Computed values

compound  system  theory  remark  initial-state Ga 1s binding-energy shift (relative to its element's mean in the defect-free film) [eV]  initial-state Ga 1s binding-energy shift (relative to the same atom without the defect) [eV]
non-crystalline InGaZnO4  Ga atom (bonded to 4 O; 3.60 Å from the defect) at an O vacancy holding two H (charge +2; as one H on metal and a hydroxyl; the missing O was bonded to 1 In, 1 Ga and 1 Zn; nearest metals Ga at 1.8 Å, In at 2.4 Å, Zn at 2.5 Å, Zn at 3.0 Å and Ga at 3.6 Å)  DFT-r2SCAN  not checked against measurements; a learned potential made the glass; without the cell's charged background, about 0.2 eV higher per unit of positive charge; with the core hole its sign may differ  -0.40  0.07
non-crystalline Ga2O3  Ga atom (bonded to 5 O; 3.81 Å from the defect) at interstitial H (charge +1; as a hydroxyl; nearest metals Ga at 2.5 Å, Ga at 2.6 Å, Ga at 2.9 Å, Ga at 3.0 Å and Ga at 3.3 Å)  DFT-r2SCAN  not checked against measurements; a learned potential made the glass; without the cell's charged background, about 0.2 eV higher per unit of positive charge; with the core hole its sign may differ  0.23  0.11